First-principles data

[DFT-PBEsol] SnPb₄Se₂Te₃ [#107], (100) slab, t_film = 8.9 Å: surface energy = 0.30 J/m²
[PET-OMat-S (machine-learned potential)] Zr2Ni2Sn [P42/mnm], (100) surface, 10.5 Å film: surface energy = 1.65 J/m²
[DFT-PBEsol] Pt₃Ba [#166], (112̄0) slab, t_film = 9.1 Å: surface energy = 1.38 J/m²
[r2SCAN+D3(BJ)] IrCuK₂H₆ [#164], (112̄0) slab, t_film = 8.4 Å: surface energy = 0.51 J/m²